NiCuIn (space group Imma) (on the lattice of NiAuIn) was studied in TM, where its theoretical band-gap energy equals 0.00 eV.
Within HSEsol, Al3As3InSb (space group Pm) is found to have a theoretical band-gap energy of 1.28 eV.
CuGaMn (space group P6_3/mmc) ((11-20) plane strained biaxially by +2.4%) was studied in mBEEF, where its theoretical band-gap energy equals 0.00 eV.
Within r²SCAN, B4P2AsSb (space group P-4m2) (-1.5% uniaxial strain along [001]) is found to have a theoretical band-gap energy of 0.73 eV.
In experiments on CaCuO2 (P4/mmm), the band gap is 1.5 eV. Within r2SCAN+D3(BJ), CaCuO2 (space group P4/mmm) is found to have a theoretical band-gap energy of 0.00 eV.
Within HSE06, CaZn2 (space group Fd-3m) is found to have a theoretical band-gap energy of 0.00 eV.
Within PBEsol, Mo2CoB2 (space group Immm) is found to have a theoretical band-gap energy of 0.00 eV.
Within DD-r2SCANH, ordered Ga0.2Al0.8N (space group I4/m) is found to have a theoretical band-gap energy of 5.45 eV.
As measured, Ca2Si (Pnma) has a band gap of 0.9 eV (298 K). Within LDA, Ca2Si (space group Fm-3m) is found to have a theoretical band-gap energy of 0.40 eV.
Within HSE06@PBE, CaCd2Sb2 (space group C2/m) is found to have a theoretical band-gap energy of 0.71 eV.
Within r²SCAN, germanium(II) oxide (space group P2_13) is found to have a theoretical band-gap energy of 3.00 eV.
O8Ta2W (space group Cm) was studied in r2SCAN0, where its theoretical band-gap energy equals 4.01 eV.
CsKSe (space group F-43m) (in the CsKS lattice) was studied in HSE06, where its theoretical band-gap energy equals 2.89 eV.
Within r²SCAN, WPtNi (space group P4/nmm) is found to have a theoretical band-gap energy of 0.00 eV.
Within r²SCAN, Ag2GeHgS2Te2 (space group C2) (uniaxial [010] strain of -3%) is found to have a theoretical band-gap energy of 0.28 eV.
ZrPd2Au (space group I4/mmm) (at 20 GPa) was studied in HSE06, where its theoretical band-gap energy equals 0.00 eV.